When β-MnS is calculated with rVV10 (remark: in its own antiferromagnetic order), the magnetic moment is 0.00 μB/atom. When VCo3 [P63/mmc] is calculated with BEEF-vdW, the magnetic moment is 0.46 μB/atom. When Sr2(VO)3(SeO3)5 [Pnma] is calculated with HSE06+D3 (remark: in its own antiferromagnetic order), the magnetic moment is 0.00 μB/atom. When B2 HfCo is calculated with vdW-DF3-opt2, the magnetic moment is 0.00 μB/atom.